Task: estimate the r2SCAN result for R3m-phase InGaZnO$_{4}$ doped on the Ga site at Ce/(Ce + Ga) = 11.1 at.% (1.4×10²¹ Ce atoms/cm³) (crystalline, separate Ga and Zn layers, periodic dopants (q = 0), undoped r2SCAN cell, w/o SOC) (remark: not checked against measurements; dopant states pin the Fermi level, so the carrier count is an estimate).
Answer: mean energy of the minority-spin Ce f level in the conduction band (above the valence band edge) 3.97 eV, bottom of the minority-spin Ce f level in the conduction band (above the valence band edge) 3.70 eV, top of the minority-spin Ce f level in the conduction band (above the valence band edge) 4.68 eV, filling of the minority-spin Ce f level in the conduction band 0.0 % and share on Ce of the minority-spin Ce f level in the conduction band 87 %